We ran PBE on the (1 0 0) facet of hafnium cobalt nickel silicide HfCoNiSi<sub>2</sub> in I-4m2, No. 119 (7.5-Å-thick slab) and found that its γ<sub>surf</sub> is 2.30 J/m2.
We ran PBE on the point defect Sc<sub>Ti</sub> in titanium niobium germanide TiNbGe<sub>4</sub> in C2, No. 5 (1 in every 5 substituted) and found that its cell length a is 3.728 angstrom, its b lattice parameter is 14.46 angstrom, its unit cell dimension c is 3.752 angstrom, its average distance from the dopant site to its 10 nearest neighbors is 2.839 angstrom and its ΔV/V (per-atom volumes) is 1.074 %.